First-principles data

| Formula | Symmetry | System | Functional | Remark | Result |
|---|---|---|---|---|---|
| BH₂OC(CF₃)(CHC(CF₃)(O)) on Ru(0001) | - | - | rev-vdW-DF2 | - | r_max(O–C), adsorbate-internal bonds 1.50 Å; maximum C-C bond length within the adsorbate 1.54 Å; r_max(C–F), adsorbate-internal bonds 1.38 Å |
| BaTiO₃(001) thin-film capacitor (polar tetragonal P4mm phase) with Ni-terminated NiAl(001) electrodes at zero bias (short circuit) | - | BaO-terminated film of 17 cation planes, NiAl electrodes (CsCl structure) coherently strained to the film, sharp interfaces, monodomain | spin-polarized r2SCAN+rVV10 on geometries relaxed without spin | the same calculation in HSE06 missed its lab check | φBn at the interface where P points from the electrode into the film 0.71 eV; electron Schottky barrier height with polarization pointing toward the interface 0.45 eV; EF − EV at the interface that the polarisation points away from 1.51 eV; EF − EV at the interface that the polarisation points towards 1.77 eV |
| non-crystalline In–Ga–Zn oxide with [In]:[Ga]:[Zn] = 3:1:1 | - | Ga atom (bonded to 4 O; 3.41 Å from the defect) at an O vacancy holding two H (charge +2; as one H on metal and a hydroxyl; the missing O was bonded to 1 In and 3 Zn; nearest metals In at 2.0 Å, Zn at 2.1 Å, Zn at 2.3 Å, Zn at 2.8 Å and Zn at 3.1 Å) | DFT (r2SCAN) | such values missed their lab check; a learned potential made the glass | ⁷¹Ga NMR quadrupolar coupling parameter C_Q -21.0 MHz; EFG tensor asymmetry 0.69 |
| non-crystalline In–Ga–Zn oxide with [In]:[Ga]:[Zn] = 1:1:4 | - | O atom (bonded to 1 Ga and 2 Zn; 3.29 Å from the defect) at an O vacancy holding one H (charge +1; as H on metal; the missing O was bonded to 4 Zn; nearest metals Zn at 1.9 Å, Zn at 2.1 Å, Zn at 2.4 Å, Zn at 2.8 Å and Zn at 2.9 Å) | DFT (r2SCAN) | not checked against measurements; a learned potential made the glass; without the cell's charged background, about 0.2 eV higher per unit of positive charge; with the core hole its sign may differ | O 1s binding energy shift in the initial-state approximation, relative to the O mean in the pristine film -0.12 eV; defect-induced initial-state shift in the O 1s binding energy of the same atom 0.08 eV |
| atomic H/TaC(100), clean surface | - | adsorbate surface density 0.78 × 10¹⁸ m⁻² | vdW-DF2 | the same calculation in r2SCAN+rVV10 missed its lab check | adsorption energy, negative when adsorption is favourable -2.58 eV; adsorption energy E_ads, with ½ E(H₂) as the adsorbate reference -0.14 eV |
| beta-Ga2O3 | C2/m | B on Ga's site, on the 4i site with 4 O neighbours at a mean 1.85 Å | DD-RSH-CAM | - | r_min(B–O), charge state q = +2 1.40 Å; B off-site displacement, q = +2 0.43 Å; r_min(B–O), charge state q = +1 1.39 Å; B off-site displacement, q = +1 0.60 Å; r_min(B–O), charge state q = 0 1.38 Å; B off-site displacement, q = 0 0.58 Å |
| clean Mo(110) | - | reaction GaMe3 → GaMe2* + Me* (GaMe3 = trimethylgallium) at a full inhibitor layer of aniline (bound by aniline → C6H6N* + ½ H2; 2.6 per nm²), less one molecule per cell,, at a gas pressure of 10 Pa, in a 1.54 nm² simulation cell | transition-state theory on optB88-vdW//r2SCAN+rVV10 | not checked against measurements; from a constrained structure, not a true saddle; the product can fall back, so it assumes a further step that takes 1 s; with estimated vibrations | base-10 logarithm of the per-site net rate in s⁻¹ at 150 °C, assuming no competing reactions 4.3; base-10 logarithm of the per-site net rate in s⁻¹ at 250 °C, assuming no competing reactions 4.1; base-10 logarithm of the per-site net rate in s⁻¹ at 350 °C, assuming no competing reactions 2.9 |
| the aqueous equilibrium [VO(OH)(H2O)4]⁺ ⇌ [VO(OH)2(H2O)2] + H2O + H⁺ | - | - | r2SCAN-D4/SMD//B3LYP-D4 with 12 explicit outer waters | the same calculation in ωB97M-V/SMD missed its lab check; the method's mean absolute error on like measurements is 2.6 log units | acid dissociation exponent at 25 °C 2.3 |
| wurtzite GaN | No. 186 | Pt-for-Ga substitution (PtGa), μ_tot(q = 0) = 3 μB, μ_tot(q = -1) = 2 μB | DD-r2SCAN | the carrier changes its orbital on the way; from an extrapolated curve; such barriers missed their lab check, and real ones can be far lower | classical activation energy for electron capture at charge 0, from the CC diagram 0.07 eV |
| gaseous VO2(OH) | - | name: hydroxodioxovanadium | ωB97X-D3(BJ) | - | zero-point energy 0.543 eV; lowest harmonic vibrational frequency 112 cm⁻¹; highest harmonic vibrational frequency 3897 cm⁻¹ |
| Ti replacing Si at the coherent interface between C54-TiSi₂(001) and O-terminated α-quartz SiO₂(0001) | - | interfacial area of 0.59 nm² per antisite, 1:1 surface-cell matching, rotated 0.1°, strains of -2.9% and -3.4% applied to SiO₂, a the shortest and c the longest lattice axis | DFT (r2SCAN) | not checked against measurements; an idealized interface, with no sites tried inside the SiO2; the antisite atom relaxes over 1 Å off that site | ΔE_seg for the lowest-energy segregation site, bulk TiSi₂ substitutional reference (negative = attractive) -2.35 eV |
| reorganized amorphous SiO₂ surface with OH termination after HCl adsorption to a coverage of 4.1 nm⁻² | - | removal of one surface atom as H2O(g), simulation cell with a 1.45 nm² cross-section parallel to the surface | r2SCAN+rVV10 | not checked against measurements; a rebuilt layer, which a real surface needn't reach; an upper bound; one patch of a glass that a learned potential made | lowest removal energy found among the sites, with any ligands supplied by the surface 0.90 eV |